Computed values

rev-vdW-DF2 run on amorphous InGaZnO4 with 6.9 OH per nm², band of the bend of OH bonded to Ga and Si (the higher in wavenumber of 2 such; one mode per cell) at the reacting site after the step O-SiH2(NHtBu)* + H2O → O-SiH2(OH)* + tBuNH2 (earlier: SiH2(NHtBu)2 binds at O-H and loses NHtBu as tBuNH2), 1.2 nm² cell (remark: not checked against measurements; one small patch, and a learned potential made the glass; the product may have lower forms) finished: infrared band strength per cell for out-of-plane polarisation = 24 km/mol